## InNiRhCd (F-43m, cubic)
PBEsol results
volume per atom: 15 Å³/atom

## Ta2Mg2O7 (C2/m, monoclinic)
PET-OMAD-S (machine-learned potential) results
volume per atom: 14 Å³/atom

## ordered In0.75Al0.25P (Pmm2, orthorhombic)
PBEsol results
volume per atom: 24 Å³/atom

## ordered ZnS0.5Se0.5 (P3m1, trigonal)
BEEF-vdW results
volume per atom: 22 Å³/atom

## Ag2CaSiSeS3 (P1, triclinic)
HSE06 results
volume per atom: 23 Å³/atom

## YRuIr (Imma)
PBEsol results
volume per atom: 17 Å³/atom

## NbTiSc2Ge2 (P-4m2, tetragonal)
MACE-MPA-0 (machine-learned potential) results
volume per atom: 19 Å³/atom

## Ge11C5 (P3m1, trigonal)
r2SCAN results
volume per atom: 17 Å³/atom

## Ga3AgSc2 (Pmm2, orthorhombic), external pressure of 16 GPa
r2SCAN results
volume per atom: 16 Å³/atom

## Ta2N (P63/mmc, hexagonal)
revTPSS results
volume per atom: 13 Å³/atom

## Cu2ScMg (P63/mmc, hexagonal)
r2SCAN results
volume per atom: 17 Å³/atom

## InIr2Ti (P4/mmm, tetragonal)
LDA results
volume per atom: 15 Å³/atom

## ordered Hg0.75Zn0.25Se (R3m, rhombohedral)
MACE-MPA-0 (machine-learned potential) results
volume per atom: 29 Å³/atom

## ordered In0.4Sc0.6N (R3m, rhombohedral)
r2SCAN results
volume per atom: 15 Å³/atom

## ZrPtSe3Te (P3m1, trigonal)
vdW-DF3-opt2 results
volume per atom: 24 Å³/atom

## SnSiSe4 (I-4)
rev-vdW-DF2 results
volume per atom: 29 Å³/atom